Calculated properties

With PBEsol, we obtain for Zr3Fe2Cu (P4/mmm) a single-crystal elastic constant C33 of 234.6 GPa, a single-crystal elastic constant C44 of 43.75 GPa, a Poisson's ratio (Hill) of 0.352, a polycrystalline longitudinal elastic wave velocity vl of 5.340 km/s, an aggregate shear-wave velocity VS of 2.554 km/s and a θD^el of 340.9 K.
Calculations on RbAgInCl6 (C2, monoclinic) with HSE06 (remark: doubtful: it includes the strain energy of another functional's geometry) yield a heat of formation of -1.12 eV per atom.
With PBEsol, we obtain for a (111) surface slab of DyAl3 (approx. thickness 7 Å, Li instead of the outermost Dy) (remark: doubtful) a spin polarisation of the electronic states near the Fermi level of -57.21 %.
With LDA, we obtain for 2H-NbS2 (P63/mmc) an average DOS within approximately ±0.4 eV of the Fermi level of 0.713 states/eV per atom.
Calculations on a 2D form of Ge3Te4 (R-3m, rhombohedral) (2-layer-thick film) with HSE06 (remark: doubtful) yield an average DOS within approximately ±0.2 eV of the Fermi level of 0.497 states/eV per atom.
Calculations on a sheet of ZrMo2Se4Te2 (Cm) (2 layers) with r2SCAN+D3(BJ) yield an average DOS within approximately ±0.2 eV of the Fermi level of 0.428 states/eV per atom.
With LDA, we obtain for a Sr-on-Rb substitution (SrRb) (site 2 of 2) in CsRb4Br5 (Immm, orthorhombic) (substitution level 1/12) a substitutional energy of 0.82 eV.
With PBEsol, we obtain for the (001) surface of Cs2PuO2Cl4 (C2/m, monoclinic) (film thickness 11.8 Å) a net magnetic moment μ of 0.22 μ_B/atom.
Calculations on Au substituting for Pd in PtPdSi (Pnma) (1 in 8) with r2SCAN+rVV10 yield an average DOS within approximately ±0.4 eV of the Fermi level of 0.173 states/eV per atom.
With r2SCAN, we obtain for a neutral Ge-site vacancy (VGe) (next to 2 Ge and 7 Sc) in Sc3Ge4 (Cmcm, orthorhombic) (supercell of 42 atoms) an avg. 1NN radial relaxation around the defect (+ outward, − inward) of 0.001 Å and a largest atomic shift in the host crystal of 0.399 Å.
With r2SCAN, we obtain for the (110) surface of RhPtNiAl3 (P4mm, tetragonal) (film thickness 6.2 Å) a mean nearest-neighbour (NN) spacing of 2.507 Å, a slab thickness between the outermost nuclei of 4.360 Å and a shortest nearest-neighbor distance of 2.370 Å.
With LDA, we obtain for the (0001) surface of Mg4Cu2Zn (R-3m, rhombohedral) (film thickness 21.1 Å) (remark: doubtful: it includes the strain energy of another functional's geometry) a γ_surf of 0.96 J/m².
Calculations on a Nb-on-Zr substitution (NbZr) in Y4ZrSi3 (P-31m, trigonal) (substitution level 1/4) with r2SCAN yield a substitutional energy of 0.60 eV.
With optB88-vdW, we obtain for In substituting for Ge (4-fold site) in La2AgZn4Ge3 (C222) (1 in 9) (remark: doubtful: it includes the strain energy of another functional's geometry) a substitutional energy of 0.16 eV.
Calculations on Lu substituting for Y in YCu3Al2 (Cmcm) (1 in 4) with r2SCAN yield a unit-cell parameter a of 9.445 Å, a unit-cell edge length b of 7.766 Å, a unit-cell edge length c of 5.240 Å, an average bond length at the dopant site (19 nearest neighbors) of 3.248 Å and a per-atom volume change ΔV/V0 of -1.588 %.
Calculations on Rb4HClBr2 (P2/m) with r2SCAN yield an average volume per atom of 37.1 Å^3/atom.
Calculations on a Sc-on-Hf substitution (ScHf) (15-fold site) in Hf2TiPd4As4 (P1, triclinic) (substitution level 1/6) with revTPSS yield a calculated HOMO-LUMO energy gap ΔEHL of 0.000 eV.
Calculations on the (110) surface of Au4Ag4Sn (I4/mmm) (12.6 Å film) with HSE12s yield a calculated energy band gap of 0.00 eV.
Calculations on the (101) surface of Tl2SeCl2Br4 (I4/m, tetragonal) (film thickness 17.4 Å) with MACE-MPA-0 (machine-learned potential) yield a γ_surf of 0.03 J/m².
With rev-vdW-DF2, we obtain for neutral antisite Y on the Al sublattice (YAl) in Y3IrPd2Al3 (P31m, trigonal) (supercell of 27 atoms) an average DOS within approximately ±0.4 eV of the Fermi level of 0.693 states/eV per atom.
With LDA, we obtain for a neutral Pt-site vacancy (VPt) in PtPd2Cu9 (P4/mmm, tetragonal) (supercell of 48 atoms) an average DOS within approximately ±0.4 eV of the Fermi level of 0.369 states/eV per atom.
Calculations on neutral antisite Al on the In sublattice (AlIn) in InAlS2 (Pnma, orthorhombic) (supercell of 32 atoms) with r2SCAN+rVV10 yield an avg. 1NN radial relaxation around the defect (+ outward, − inward) of -0.102 Å and a largest atomic shift in the host crystal of 0.121 Å.
With PBEsol, we obtain for Cs2HgClBr3 (Immm, orthorhombic) an average volume per atom of 37.3 Å^3/atom.
Calculations on the (11-20) surface of TaNbN2 (P-6m2) (5.9 Å film) with vdW-DF-cx yield an average DOS within approximately ±0.2 eV of the Fermi level of 0.616 states/eV per atom.